| compound | space group | system | theory | result |
|---|---|---|---|---|
| monoclinic MoO₆Sr₂Zr | #14 | - | r2SCAN meta-GGA | heat of formation -3.1 eV atom⁻¹ |
| hexagonal Bi₂Ge₃O₉ | #176 | - | r2SCANh | computed Eg 4.6 eV |
| Ba6Mg7F26 | Immm | - | HSE06 hybrid DFT | computed Eg 9.4 eV |
| monoclinic HfO₄Th | #13 | - | HSE06 hybrid DFT | computed Eg 6.3 eV |
| La2Y2NiBi3S | R3m | - | r2SCAN+rVV10 | B0 70 GPa |
| hexagonal B₄Mo | #194 | (10-10) surface | r2SCAN+rVV10 | E_surf 3.2 J/m² |
| CuCoO2 | C2/m | - | r2SCAN+U | B0 163 GPa |
| monoclinic Na₁₂O₁₇V₄ | #6 | - | r2SCAN meta-GGA | hole self-trapping energy 1.34 eV; self-trapped hole level depth 2.72 eV |
| hexagonal AsCuSr₂Te | #194 | - | an optimally tuned hybrid (PBE-based) | optimally tuned αSR 27.6 %; ⟨r²⟩ − ⟨r⟩² of the Wannier function used for tuning 3.65 Å² |
| monoclinic AgBi₆Cl₅S₁₉Zr₆ | #11 | - | r2SCAN+rVV10 | density 4.89 g/cm³; E_compound − E_competing phases 50 meV per atom; crystal binding energy relative to isolated atoms 4.42 eV atom⁻¹ |
| monoclinic Nb₃S₈W | #6 | - | r2SCAN+rVV10 | interlayer sliding barrier 0.21 meV/Å^2; interlayer sliding barrier (at the harder gap if there are two) 0.21 meV/Å^2 |
| Sc2ON | I41/amd | - | r2SCAN meta-GGA | density 4.46 g/cm³; E_compound − E_competing phases -3 meV per atom; crystal binding energy relative to isolated atoms 6.68 eV atom⁻¹; density of states at the Fermi level 0.26 per eV per atom |
| rhombohedral As₆Ge₄O₂₅Sn | #148 | - | r2SCAN+rVV10 | V/N 14 Å3/atom |
| LaPtGe | I41md | (101) surface | DFT (PBEsol) | E_surf 1.3 J/m² |
| L12 ErPt₃ | - | (221) surface | r2SCAN meta-GGA | E_surf 2.0 J/m² |
| hexagonal Al₃RuSc₂ | #194 | (10-10) surface | r2SCAN meta-GGA | electron work function 3.5 eV |